Relaxed structures from a DFT study of interstitial C in Mg3CdTe4 (P-43m)

They can include metastable forms and reference structures, such as a clean host or a free molecule. Learned potentials proposed many of the starting structures, and made any amorphous part.

A periodic cell (CCd12Mg36Te48, charge +3, atomic moments summing to 0.5 μB), relaxed in r2SCAN+rVV10:
97
Lattice="6.4584 12.9167 6.4584 6.4584 6.4584 -12.9167 -6.4584 12.9167 -6.4584" pbc="T T T"
Mg 3.24 25.825 -16.089
Te 1.634 17.722 -14.57
Te 4.805 27.465 -14.517
Mg 3.2 16.122 -12.961
Cd -0.016 19.339 -12.971
Cd 0.023 12.94 -12.919
Mg 3.287 22.632 -12.929
Cd 6.122 19.795 -12.561
Te 1.734 20.926 -11.38
Te 4.829 11.264 -11.303
Te 1.66 14.565 -11.274
Te -1.622 17.731 -11.313
Te 4.846 17.687 -11.321
Te 4.886 24.176 -11.3
Te 8.016 14.464 -11.204
Mg 3.244 6.451 -9.697
Mg 0.031 9.689 -9.699
Mg 6.433 9.664 -9.731
Mg 3.218 12.865 -9.742
Mg -0.037 16.106 -9.726
Mg 6.461 16.169 -9.653
Mg 3.301 19.367 -9.698
Mg 0.367 22.545 -9.692
Mg 6.528 22.64 -9.658
Mg 3.324 25.804 -9.691
Mg 6.471 29.043 -9.71
Mg 9.705 19.346 -9.611
Te 1.617 17.76 -8.174
Te 4.837 8.094 -8.102
Te 8.073 11.23 -8.086
Te 1.652 11.294 -8.088
Te -1.657 14.544 -8.132
Te 4.746 14.57 -8.122
Te 8.09 17.717 -8.057
Te 4.87 21.006 -8.128
Te 1.704 24.237 -8.056
Te 8.129 24.22 -8.068
Te 4.849 27.469 -8.102
Cd 6.833 13.34 -6.811
Mg 3.11 9.552 -6.54
Cd -6.437 12.934 -6.459
Cd -0.044 12.904 -6.528
Mg -3.251 16.107 -6.507
Mg 3.225 16.21 -6.473
Mg 3.344 22.629 -6.478
Mg 9.691 22.583 -6.465
Mg 3.233 29.041 -6.488
Mg -3.217 9.692 -6.446
Mg 9.731 16.186 -6.41
Cd 6.482 19.399 -6.443
Cd 0.381 19.093 -6.103
Te 1.556 7.981 -4.913
Te 1.559 14.62 -4.917
Te -1.696 17.766 -4.863
Te -1.604 11.296 -4.831
Te -4.8 14.562 -4.816
Te 4.798 17.781 -4.841
Te 11.323 17.764 -4.812
Te 8.116 21.006 -4.816
Te 1.669 21.126 -4.81
Te 4.873 24.215 -4.82
Te 8.137 14.576 -4.745
Te 4.593 10.989 -4.479
Mg 3.114 6.338 -3.357
Mg -0.068 9.555 -3.359
Mg -3.261 12.864 -3.263
Mg 3.209 13.229 -3.271
Mg 0 16.211 -3.255
Mg 3.222 25.805 -3.26
Mg 6.441 16.217 -3.25
Mg 3.255 19.437 -3.22
Mg -0.003 22.625 -3.133
C 3.645 10.048 -2.825
Te 4.586 8.387 -1.882
Te 1.993 10.999 -1.883
Te -1.647 14.568 -1.728
Te 8.115 17.725 -1.662
Te 1.632 17.779 -1.678
Te 1.62 4.805 -1.638
Te -1.632 8.089 -1.64
Te 4.862 14.602 -1.622
Te 4.834 21.049 -1.644
Te 1.663 24.211 -1.611
Cd 6.373 19.277 -0.1
Cd -0.034 6.423 -0.037
Cd 6.487 12.951 0
Mg 3.226 16.211 -0.041
Cd 0.036 19.402 0.005
Mg 3.241 9.639 0.352
Te 8.109 14.556 1.629
Te 4.811 17.718 1.635
Te 1.666 21.009 1.635
Te 4.89 11.328 1.687
Te 1.735 14.571 1.655
Mg 6.449 16.122 3.209
Mg 3.236 19.364 3.221
Te 4.839 14.55 4.829

A periodic cell (CCd6Mg18Te24, charge +2), relaxed in r2SCAN+rVV10 with forces of up to 0.20 eV/Å left:
49
Lattice="6.4584 -6.4584 6.4584 6.4584 -6.4584 -6.4584 6.4584 12.9167 0" pbc="T T T"
Te 8.137 -4.916 -4.797
Te 8.063 1.509 -4.838
Te 11.332 4.704 -4.783
Mg 10.488 0.49 -3.984
Mg 9.801 6.455 -3.255
Mg 12.963 -3.324 -3.165
Mg 13.045 3.217 -3.18
Mg 9.622 -6.566 -3.126
Mg 6.708 -3.285 -3.05
Te 8.156 4.746 -1.768
C 8.122 -2.141 -1.737
Te 8.188 -0.235 -1.744
Te 4.809 1.579 -1.703
Te 11.262 -4.882 -1.639
Te 4.9 -4.846 -1.603
Te 14.562 -1.712 -1.615
Te 11.336 1.539 -1.594
Te 17.744 1.54 -1.587
Te 14.573 4.734 -1.474
Mg 9.473 -3.249 -0.231
Cd 6.564 6.319 -0.102
Mg 9.618 9.578 -0.055
Cd 12.801 -6.614 -0.015
Mg 16.179 -3.25 -0.014
Mg 3.139 3.16 -0.045
Mg 9.68 3.234 -0.041
Cd 6.464 12.829 0.026
Cd 12.971 -0.137 0.084
Mg 16.217 3.13 0.105
Cd 12.86 6.373 0.073
Cd 5.861 0.296 0.541
Te 11.15 -1.755 1.508
Te 4.938 4.612 1.52
Te 8.093 -4.852 1.577
Te 8.125 1.547 1.608
Te 8.066 7.975 1.638
Te 4.692 -1.832 1.749
Te 14.545 1.552 1.674
Te 11.249 4.711 1.674
Te 11.394 -8.236 1.775
Mg 9.66 -6.558 3.149
Mg 12.874 -3.208 3.144
Mg 9.715 -0.112 3.235
Mg 6.476 -3.37 3.269
Mg 12.907 3.14 3.272
Mg 9.703 6.392 3.252
Te 8.053 -1.68 4.801
Te 14.544 4.782 4.808
Te 11.27 1.518 4.868

A periodic cell (CCd12Mg36Te48, atomic moments summing to 1 μB), relaxed in r2SCAN+rVV10:
97
Lattice="6.4584 12.9167 6.4584 6.4584 6.4584 -12.9167 -6.4584 12.9167 -6.4584" pbc="T T T"
Cd 0.004 19.383 -19.356
Te 1.641 21.018 -17.725
Mg 0.011 16.149 -16.125
Mg 3.206 19.353 -16.136
Mg 3.264 25.766 -16.062
Te 4.797 21.04 -14.566
Te 1.631 17.741 -14.517
Te 4.838 27.455 -14.508
Mg 3.224 9.704 -12.886
Cd -0.002 12.956 -12.888
Cd 6.422 12.968 -12.926
Mg 3.28 16.145 -12.941
Cd -0.023 19.388 -12.906
Mg 3.217 22.603 -12.88
Cd 6.483 25.827 -12.87
Cd 6.21 19.638 -12.618
Te 4.816 11.314 -11.273
Te 1.659 14.585 -11.281
Te -1.66 17.753 -11.282
Te 1.628 21.002 -11.259
Te 4.826 24.195 -11.256
Te 8.113 27.474 -11.251
Te 4.734 17.741 -11.159
Te 8.111 21.097 -11.165
Te 8.074 14.454 -11.145
Mg -0.007 9.701 -9.67
Mg 6.442 9.688 -9.695
Mg 3.205 12.922 -9.668
Mg -0.009 16.168 -9.709
Mg 3.225 25.837 -9.674
Mg 6.458 16.152 -9.638
Mg 3.171 19.41 -9.596
Mg 9.685 19.371 -9.632
Mg 6.472 22.693 -9.591
Te 4.813 8.075 -8.124
Te 8.091 11.236 -8.073
Te 1.617 11.292 -8.07
Te -1.669 14.587 -8.133
Te 4.805 14.562 -8.084
Te 8.09 17.741 -8.052
Te 1.578 17.757 -8.063
Te 4.83 21.041 -8.06
Te 11.276 21.021 -8.06
Te 1.629 24.198 -8.082
Te 4.815 27.48 -8.085
Te 8.144 24.281 -8.048
Mg 3.238 9.674 -6.471
Cd 6.499 12.945 -6.494
Cd -0.039 12.965 -6.481
Mg -3.244 16.152 -6.455
Mg 3.218 16.181 -6.471
Cd -0.048 19.41 -6.461
Mg 9.699 16.146 -6.426
Cd 6.451 19.386 -6.425
Mg 3.222 22.624 -6.427
Te 1.647 8.022 -4.901
Te -1.675 11.323 -4.862
Te 4.901 11.255 -4.911
Te 1.602 14.608 -4.877
Te 8.093 14.553 -4.81
Te -1.64 17.74 -4.822
Te 4.818 17.732 -4.812
Te 11.295 17.74 -4.807
Te 1.618 21.01 -4.818
Te 8.089 21.02 -4.801
Te 4.824 24.22 -4.81
Mg 0.179 9.846 -3.415
Mg 3.106 12.765 -3.441
Mg 3.18 6.444 -3.219
Mg -3.147 6.517 -3.2
Mg 6.456 9.707 -3.235
Mg 6.376 16.057 -3.209
Mg 0.021 16.167 -3.235
Mg 9.659 19.344 -3.222
Mg 3.217 19.366 -3.236
Mg 0.047 22.586 -3.153
Mg 3.201 25.848 -3.243
C 1.714 11.267 -2.863
Te 4.782 8.12 -1.653
Te -1.504 8.224 -1.71
Te 4.681 14.412 -1.702
Te 8.044 17.679 -1.669
Te 1.597 4.827 -1.613
Te 1.636 17.74 -1.616
Te 4.806 21.005 -1.648
Te 1.655 24.216 -1.605
Te 1.48 11.191 -0.828
Cd 6.418 12.927 -0.038
Mg 3.234 16.107 -0.026
Mg 9.666 16.153 0.003
Cd 6.433 19.334 -0.037
Mg 3.231 22.595 0.004
Mg 3.4 9.495 0.295
Te 8.052 14.553 1.615
Te 4.804 17.723 1.623
Te 4.898 11.303 1.741
Mg 6.437 16.144 3.231

A periodic cell (CCd6Mg18Te24, atomic moments summing to 1.1 μB), relaxed in r2SCAN+rVV10 with forces of up to 0.23 eV/Å left:
49
Lattice="6.4584 -6.4584 6.4584 6.4584 -6.4584 -6.4584 6.4584 12.9167 0" pbc="T T T"
Te 11.224 4.816 -4.921
Te 8.077 -4.77 -4.838
Mg 9.683 -6.434 -3.296
Mg 6.372 -3.233 -3.279
Mg 9.618 -0.062 -3.323
Mg 12.863 3.226 -3.32
Mg 9.901 6.223 -2.969
Te 14.566 -1.731 -1.771
Te 11.185 1.627 -1.793
Te 14.504 4.852 -1.775
Te 11.272 -4.849 -1.667
Te 8.061 -1.68 -1.692
Te 4.82 1.606 -1.706
Te 8.058 4.716 -1.583
Te 4.911 -4.846 -1.528
Te 1.647 -1.546 -1.542
Cd 13 0.085 -0.267
Mg 15.936 3.011 -0.269
Cd 6.462 -0.017 -0.075
Mg 3.216 3.195 -0.081
Cd 12.889 -12.826 0.022
Cd 12.807 -6.586 -0.04
Cd 6.608 -6.465 0.037
Mg 16.014 -3.287 0.002
Mg 9.754 -3.174 -0.044
Mg 9.699 3.127 -0.004
Cd 6.454 6.426 0.004
Mg 9.684 9.675 0.011
C 14.474 1.584 0.391
Te 11.122 -8.268 1.492
Te 11.398 -1.528 1.519
Te 14.43 -4.91 1.585
Te 8.204 -4.794 1.62
Te 4.832 -1.622 1.596
Te 8.093 1.56 1.605
Te 4.8 4.767 1.581
Te 11.327 4.782 1.551
Te 8.086 8.067 1.613
Te 14.684 1.736 2.429
Mg 6.492 -3.225 3.15
Mg 9.706 6.398 3.149
Mg 9.717 -6.534 3.168
Mg 12.884 -3.227 3.16
Mg 9.722 -0.04 3.18
Mg 6.435 3.156 3.152
Mg 12.722 3.421 3.49
Te 4.869 -4.868 4.683
Te 8.095 -1.647 4.772
Te 11.207 1.59 4.89

A periodic cell (CCd12Mg36Te48, charge -2), relaxed in r2SCAN+rVV10:
97
Lattice="6.4584 12.9167 6.4584 6.4584 6.4584 -12.9167 -6.4584 12.9167 -6.4584" pbc="T T T"
Mg 3.229 12.919 -16.118
Mg -0.007 16.17 -16.134
Mg 3.211 19.4 -16.119
Te 1.61 17.768 -14.518
Te 4.742 20.99 -14.42
Mg 3.227 9.717 -12.912
Mg 3.212 16.121 -12.927
Mg -3.155 16.248 -12.761
Cd 0.003 19.392 -12.808
Cd 6.416 19.362 -12.828
Mg 3.135 22.605 -12.801
Te 4.85 11.317 -11.301
Te 1.588 14.518 -11.306
Te 4.804 24.241 -11.266
Te 8.086 27.474 -11.272
Te 4.76 17.721 -11.24
Te 8.033 21.027 -11.186
Te -1.651 17.896 -11.074
Te 1.503 21.095 -11.132
Mg 6.57 16.168 -9.785
Mg 3.226 6.469 -9.678
Mg 6.442 9.673 -9.698
Mg 3.239 12.941 -9.7
Mg -0.024 16.121 -9.683
Mg 3.132 19.375 -9.654
Mg 3.25 25.915 -9.657
Mg 6.361 22.615 -9.625
Te 1.591 11.294 -8.163
Te 4.955 14.538 -8.188
Te 1.536 24.314 -8.243
Te 4.825 8.09 -8.074
Te 8.14 11.252 -8.146
Te -1.685 14.497 -8.135
Te 1.79 17.495 -8.086
Te 8.087 17.806 -8.102
Te 8.051 24.212 -8.073
Te 4.699 21.015 -8.05
Te 4.822 27.547 -8.025
Te -0.376 21.233 -6.875
Mg 2.681 22.374 -6.584
Mg 3.194 9.727 -6.481
Cd -0.023 12.911 -6.481
Cd 6.543 12.907 -6.516
Mg -3.232 16.13 -6.476
Mg 9.716 16.18 -6.536
Cd 6.401 19.407 -6.458
Mg 3.394 15.998 -6.42
Cd 6.336 25.763 -6.4
Cd 0.181 6.471 -6.253
Cd 0.465 18.812 -5.991
Te 4.619 24.047 -4.962
Te -1.704 11.302 -4.851
Te 4.792 11.393 -4.946
Te 8.161 14.579 -4.882
Te -4.847 14.528 -4.85
Te 1.62 14.542 -4.824
Te 4.94 17.643 -4.778
Te 11.28 17.754 -4.839
Te 8.078 21.026 -4.824
Te 1.757 8.159 -4.693
Te -1.639 17.515 -4.665
Te 2.019 20.76 -4.398
Mg -0.078 22.424 -3.619
Mg -0.016 9.744 -3.255
Mg -3.204 19.386 -3.306
Mg 6.351 22.62 -3.294
Mg 3.183 25.739 -3.274
Mg 3.212 12.902 -3.239
Mg 6.564 16.074 -3.165
Mg 0.147 3.335 -3.13
Mg 6.005 9.654 -3.088
Mg 0.03 16.011 -3.067
Mg 3.553 19.152 -2.891
Mg 3.644 7.047 -2.822
C 4.543 8.702 -1.943
Te 1.514 24.08 -1.77
Te -1.615 21.015 -1.708
Te 1.835 4.994 -1.642
Te -1.61 8.099 -1.632
Te 1.536 11.376 -1.644
Te 4.804 14.567 -1.628
Te 8.143 17.744 -1.567
Te 1.665 17.649 -1.504
Te 4.996 21.014 -1.446
Mg 3.415 9.638 -0.45
Mg 3.169 22.611 -0.063
Cd 0.034 25.78 -0.07
Cd 0.105 6.496 0.018
Cd 6.46 12.918 0.011
Cd -0.015 19.395 -0.025
Mg 3.266 16.081 0.126
Te 1.793 8.188 1.515
Te 4.71 11.357 1.569
Te 8.099 14.584 1.658
Te 4.876 17.738 1.707
Mg 3.276 12.983 3.255
Te 4.885 14.629 4.844

A periodic cell (CCd12Mg36Te48, charge -2), relaxed in r2SCAN+rVV10:
97
Lattice="6.4584 12.9167 6.4584 6.4584 6.4584 -12.9167 -6.4584 12.9167 -6.4584" pbc="T T T"
Te 1.651 21.028 -17.72
Mg -0.059 16.289 -16.042
Mg 3.297 19.511 -16.036
Te 4.801 14.545 -14.537
Te 1.655 17.84 -14.491
Te 4.733 27.551 -14.488
Cd 6.387 6.531 -12.874
Cd 6.432 12.885 -12.903
Cd -0.033 12.971 -12.893
Mg 3.242 16.186 -12.892
Cd -0.039 19.419 -12.851
Mg 3.318 22.571 -12.914
Cd 6.068 26.043 -12.497
Te 4.782 11.206 -11.313
Te 1.632 14.59 -11.266
Te 4.862 17.775 -11.279
Te 1.682 20.997 -11.255
Te -1.655 17.729 -11.247
Te 8.019 27.588 -11.133
Te 4.661 24.132 -11.02
Mg 6.449 9.684 -9.671
Mg 3.224 12.881 -9.724
Mg -3.254 12.966 -9.67
Mg 6.521 16.145 -9.701
Mg 9.555 19.447 -9.675
Mg 0.021 22.607 -9.688
Mg 9.642 25.83 -9.682
Mg 0.049 16.198 -9.602
Mg 3.261 19.367 -9.598
Mg 6.443 22.507 -9.592
Mg 3.12 25.869 -9.533
Te 4.887 14.463 -8.218
Te 4.787 8.087 -8.093
Te 8.143 11.23 -8.089
Te 1.625 11.251 -8.127
Te -1.631 14.564 -8.074
Te 8.001 17.822 -8.074
Te 11.216 21.052 -8.083
Te 8.048 24.214 -8.057
Te 1.751 17.69 -7.976
Te 1.577 24.179 -7.994
Te 4.772 27.549 -8.032
Te 4.872 20.896 -7.931
Cd 0.004 12.876 -6.458
Cd 6.518 12.936 -6.501
Mg 9.572 16.245 -6.458
Mg 3.228 9.708 -6.444
Mg -3.18 16.178 -6.411
Cd 0.086 19.37 -6.428
Mg 9.536 22.517 -6.398
Mg 3.262 22.59 -6.448
Mg -3.313 9.837 -6.307
Mg 3.627 16.156 -6.345
Cd 5.982 18.785 -6.108
C 5.117 17.044 -5.174
Te 1.718 14.457 -4.95
Te 7.88 20.872 -4.885
Te 1.614 8.092 -4.83
Te 4.871 11.282 -4.849
Te 8.15 14.508 -4.83
Te -1.526 17.728 -4.785
Te 11.216 17.802 -4.789
Te 1.503 21.21 -4.791
Te 4.799 24.242 -4.801
Te -1.646 11.355 -4.72
Te 3.569 17.542 -3.656
Mg 6.262 16.218 -3.626
Mg 0.498 16.373 -3.322
Mg 6.442 22.586 -3.262
Mg 3.217 6.479 -3.212
Mg 0.002 9.692 -3.203
Mg 3.26 12.914 -3.244
Mg -3.172 19.348 -3.212
Mg 9.549 19.42 -3.218
Mg -0.124 22.733 -3.162
Mg 2.745 19.859 -2.72
Te 4.887 14.527 -1.674
Te -1.443 14.712 -1.715
Te 7.936 17.711 -1.728
Te 1.635 4.809 -1.621
Te 4.855 8.075 -1.625
Te 1.643 11.287 -1.628
Te 1.583 24.278 -1.587
Te 4.787 21.241 -1.468
Te 1.238 18.007 -1.18
Mg 3.258 16.317 -0.285
Mg 3.231 9.675 -0.015
Cd 0.023 12.996 0.004
Mg 9.566 16.233 -0.007
Cd 6.409 19.386 -0.049
Cd 6.37 12.918 0.051
Te 1.671 8.039 1.616
Te 1.679 14.688 1.566
Te 4.777 17.767 1.606
Te 4.696 11.335 1.68
Te 8.046 14.578 1.656
Mg 6.402 16.178 3.23

A periodic cell (CCd6Mg18Te24, charge -2), relaxed in r2SCAN+rVV10 with forces of up to 0.18 eV/Å left:
49
Lattice="6.4584 -6.4584 6.4584 6.4584 -6.4584 -6.4584 6.4584 12.9167 0" pbc="T T T"
Te 8.13 -4.792 -4.764
Te 11.351 -1.524 -4.823
Te 11.37 5.047 -4.848
Mg 9.656 0.04 -3.251
Mg 12.899 3.357 -3.269
Mg 9.716 -6.419 -3.188
Mg 6.457 -3.216 -3.213
Mg 9.721 6.772 -3.24
Te 14.605 -1.677 -1.788
Te 11.226 1.717 -1.698
Te 8.105 4.997 -1.74
Te 8.154 -8.103 -1.586
Te 11.316 -4.787 -1.582
Te 8.126 -1.626 -1.607
Te 4.955 1.77 -1.577
Te 4.902 -4.709 -1.46
Te 17.819 1.55 -1.474
C 2.334 -1.144 -1.128
Cd 0.553 -0.289 -0.276
Cd 12.771 -0.197 -0.29
Mg 9.587 3.328 -0.099
Cd 6.554 -6.415 0.026
Mg 3.174 -2.717 -0.031
Cd 6.446 -0.013 0.015
Cd 6.539 6.623 -0.026
Mg 9.71 -9.691 0.143
Cd 12.952 -6.467 0.051
Mg 9.608 -3.316 0.073
Mg 16.21 -3.05 0.065
Mg 3.292 3.23 0.101
Te 14.402 1.378 1.306
Te 11.126 4.936 1.52
Te 14.577 -4.719 1.615
Te 11.21 -1.63 1.6
Te 8.127 1.65 1.595
Te 8.141 8.295 1.582
Te 11.314 -7.98 1.717
Te 8.175 -4.935 1.818
Te 4.975 -1.595 1.817
Mg 12.48 2.913 2.81
Mg 12.939 -3.122 3.203
Mg 6.442 3.204 3.174
Mg 9.695 6.645 3.228
Mg 9.607 -0.039 3.252
Mg 6.481 -3.341 3.35
Mg 9.631 -6.559 3.714
Te 14.747 3.751 3.809
Te 8.121 -1.681 4.896
Te 11.127 1.615 4.861

A periodic cell (CCd12Mg36Te48, charge -2), relaxed in r2SCAN+rVV10:
97
Lattice="6.4584 12.9167 6.4584 6.4584 6.4584 -12.9167 -6.4584 12.9167 -6.4584" pbc="T T T"
Te 1.581 21.026 -17.7
Mg 3.236 19.468 -16.137
Te 1.639 17.784 -14.561
Te 4.615 27.415 -14.554
Te 4.84 21.107 -14.53
Cd 6.425 12.887 -12.943
Mg 3.253 16.202 -12.941
Cd -0.007 19.4 -12.928
Mg 3.236 22.684 -12.891
Te 1.698 14.542 -11.353
Te 4.792 11.293 -11.273
Te 8.04 14.566 -11.311
Te -1.642 17.739 -11.309
Te 4.839 17.818 -11.3
Te 1.626 21.059 -11.284
Te 8.098 21.096 -11.263
Te 4.832 24.311 -11.293
Mg 0.028 16.102 -9.796
Mg -0.023 9.727 -9.657
Mg 6.413 9.671 -9.684
Mg 3.225 12.945 -9.664
Mg 9.557 12.859 -9.705
Mg 6.453 16.201 -9.697
Mg 3.274 19.481 -9.68
Mg 6.43 22.679 -9.679
Mg 3.219 25.893 -9.663
Mg 6.433 29.111 -9.729
Mg 9.683 19.462 -9.63
Mg -3.358 12.791 -9.233
Te 1.712 17.667 -8.261
Te 4.772 8.098 -8.079
Te 8.005 11.275 -8.057
Te 4.82 14.617 -8.084
Te -1.566 14.662 -8.088
Te 8.042 17.812 -8.077
Te 1.628 24.242 -8.061
Te 8.162 24.208 -8.128
Te 4.859 27.487 -8.08
Te 1.633 11.341 -8.05
Te 4.785 21.141 -8.037
Cd -0.135 19.123 -6.747
Cd 0.033 6.488 -6.504
Mg -3.328 10.15 -6.522
Mg 9.738 22.549 -6.497
Cd 6.476 25.767 -6.458
Mg 3.216 9.727 -6.435
Cd -0.022 12.997 -6.423
Cd 6.457 13.002 -6.432
Mg -3.271 16.082 -6.426
Mg 9.673 16.244 -6.43
Mg 3.263 16.256 -6.42
Cd 6.412 19.458 -6.428
Mg 3.198 28.986 -6.406
Mg 3.142 22.694 -6.267
Te 1.468 20.754 -5.175
Te 11.378 17.824 -4.933
Te 1.649 8.109 -4.809
Te 4.823 11.333 -4.81
Te 1.663 14.646 -4.809
Te 8.072 14.636 -4.791
Te -1.696 17.739 -4.839
Te 8.103 21.048 -4.797
Te -1.553 11.377 -4.706
Te 4.753 17.905 -4.739
Te 4.821 24.311 -4.74
Mg -0.449 22.253 -3.66
Mg 3.188 6.418 -3.253
Mg 9.728 19.34 -3.288
Mg 0.018 9.7 -3.221
Mg 6.459 9.73 -3.208
Mg 3.247 12.997 -3.223
Mg 0.015 16.243 -3.227
Mg 6.411 16.251 -3.223
Mg 3.112 19.718 -3.165
Te 1.835 23.09 -2.67
Te -1.638 8.11 -1.652
Te 4.761 8.101 -1.703
Te 1.613 11.358 -1.674
Te 1.616 4.793 -1.633
Te 4.834 14.611 -1.605
Te 8.149 17.728 -1.625
Te 1.638 17.862 -1.643
Te 4.858 21.123 -1.503
C 2.301 24.658 -1.146
Cd 0.532 25.512 -0.283
Mg 3.133 9.694 -0.085
Cd 0.029 13.003 -0.001
Mg 3.224 16.238 -0.009
Cd 0.023 19.541 -0.033
Cd 6.482 12.961 0.071
Te 4.628 11.358 1.519
Te 4.861 17.772 1.639
Te 1.681 21.163 1.568
Te 8.139 14.478 1.77
Mg 3.205 19.446 3.15
Mg 6.41 16.089 3.247
Te 4.933 14.441 4.918

A periodic cell (CCd6Mg18Te24, charge -1, atomic moments summing to 0.4 μB), relaxed in r2SCAN+rVV10 with forces of up to 0.18 eV/Å left:
49
Lattice="6.4584 -6.4584 6.4584 6.4584 -6.4584 -6.4584 6.4584 12.9167 0" pbc="T T T"
Te 8.021 -4.866 -4.916
Te 11.239 4.83 -4.859
Mg 9.506 -0.25 -3.515
Mg 6.562 -3.014 -3.359
Mg 12.826 3.192 -3.257
Mg 9.737 6.548 -3.262
Mg 9.508 -6.398 -3.173
Mg 12.826 -3.155 -3.174
Mg 6.53 3.192 -3.148
C 8.087 -1.687 -2.947
Te 11.169 1.528 -1.799
Te 4.89 -4.685 -1.699
Te 8.209 4.839 -1.67
Te 11.141 -4.752 -1.623
Te 14.483 -1.574 -1.621
Te 4.805 1.589 -1.632
Te 17.66 1.594 -1.644
Te 14.401 4.815 -1.636
Te 8.391 -1.185 -0.896
Mg 16.03 3.21 -0.057
Cd 6.521 6.468 -0.112
Cd 12.809 -6.41 -0.011
Mg 16.097 -3.194 -0.047
Cd 12.75 0.006 -0.023
Mg 9.653 3.088 -0.046
Mg 3.191 3.208 -0.011
Cd 12.797 6.483 -0.012
Mg 9.678 9.683 -0.018
Mg 9.673 -3.294 0.245
Cd 6.221 0.044 0.272
Te 11.144 -8.088 1.531
Te 14.496 -4.77 1.545
Te 4.924 4.793 1.461
Te 14.47 1.606 1.597
Te 11.195 4.785 1.585
Te 8.063 8.107 1.595
Te 7.979 -4.898 1.727
Te 4.629 -1.662 1.795
Te 11.332 -1.657 1.798
Te 8.031 1.712 1.771
Mg 9.661 -6.504 3.241
Mg 12.863 3.227 3.176
Mg 9.618 6.441 3.183
Mg 6.389 -3.224 3.278
Mg 9.632 -0.006 3.255
Te 11.256 1.651 4.808
Te 14.515 4.764 4.795
Te 8.021 -1.624 4.852
Cd 12.885 6.41 6.402

A periodic cell (CCd12Mg36Te48, charge +1, atomic moments summing to 0.6 μB), relaxed in r2SCAN+rVV10:
97
Lattice="6.4584 12.9167 6.4584 6.4584 6.4584 -12.9167 -6.4584 12.9167 -6.4584" pbc="T T T"
Mg 3.57 18.974 -15.735
Te 1.573 17.659 -14.442
Mg 3.212 9.701 -12.891
Cd 0.005 12.919 -12.914
Cd 6.423 12.994 -12.944
Cd -0.039 19.448 -12.907
Cd 6.473 19.389 -12.897
Mg 3.213 22.624 -12.881
Mg 3.211 16.087 -12.819
Te 4.826 11.32 -11.32
Te 8.088 14.568 -11.281
Te -1.63 17.751 -11.294
Te 4.822 17.754 -11.281
Te 1.629 21.022 -11.267
Te 4.832 24.213 -11.281
Te 1.591 14.529 -11.209
Mg 6.643 9.861 -9.81
Mg 3.254 6.522 -9.679
Mg 0.004 9.703 -9.697
Mg 3.233 12.906 -9.665
Mg -3.207 12.975 -9.691
Mg 9.7 12.972 -9.666
Mg 6.467 16.172 -9.688
Mg 3.221 19.378 -9.679
Mg 6.458 22.624 -9.678
Mg 3.232 25.829 -9.682
Mg 6.488 29.005 -9.694
Mg -0.072 16.137 -9.637
Te 4.972 8.177 -8.242
Te 1.623 11.291 -8.088
Te 4.823 14.573 -8.111
Te 1.615 17.733 -8.111
Te 8.101 17.764 -8.087
Te 4.822 21.025 -8.101
Te 1.637 24.203 -8.092
Te 8.108 24.209 -8.087
Te 4.83 27.464 -8.098
Te 8.138 11.358 -8.039
Te -1.784 14.65 -7.979
Mg 3.303 9.685 -6.552
Mg 3.242 3.245 -6.478
Cd -0.01 12.997 -6.509
Mg 9.629 16.116 -6.451
Mg 3.227 16.162 -6.473
Cd -0.011 19.389 -6.508
Cd 6.443 19.388 -6.464
Mg 3.24 22.624 -6.458
Cd 6.421 12.95 -6.445
Mg -3.406 16.36 -6.352
Te -4.654 13.636 -5
Te 1.699 8.1 -4.898
Te -1.576 11.242 -4.866
Te 1.663 20.97 -4.87
Te 4.813 11.276 -4.844
Te 8.08 14.544 -4.799
Te 1.639 14.562 -4.839
C -4.838 15.596 -4.84
Te 4.83 17.739 -4.835
Te 11.256 17.7 -4.794
Te -1.624 17.796 -4.797
Te 8.09 21.013 -4.825
Te 4.82 24.22 -4.812
Mg 3.248 6.483 -3.256
Mg 0.081 9.642 -3.26
Mg 0.015 16.164 -3.262
Mg -0.011 22.535 -3.341
Mg -3.206 6.45 -3.224
Mg 6.452 9.709 -3.228
Mg 3.226 12.915 -3.249
Mg 6.464 16.169 -3.224
Mg 3.24 19.362 -3.239
Te 1.565 4.912 -1.696
Te -1.659 8.159 -1.665
Te 4.814 14.562 -1.658
Te 8.125 17.77 -1.659
Te 4.829 21.012 -1.661
Te 1.677 24.099 -1.747
Te 4.804 8.125 -1.643
Te 1.623 11.298 -1.646
Te -1.617 14.596 -1.615
Te 1.628 17.751 -1.647
Te -1.624 21.065 -1.625
Mg 3.209 9.709 -0.003
Cd 6.45 12.928 -0.029
Mg 3.235 16.163 -0.025
Cd -0.015 19.375 -0.023
Cd 6.47 19.385 -0.027
Mg 3.237 22.552 -0.001
Te 4.818 11.299 1.62
Te 1.631 14.589 1.621
Te 8.107 14.553 1.603
Te 4.833 17.757 1.608
Te 1.648 20.983 1.625
Mg 3.19 12.926 3.183
Mg 6.486 16.162 3.166
Te 4.788 14.606 4.763
Cd 6.05 12.485 5.986
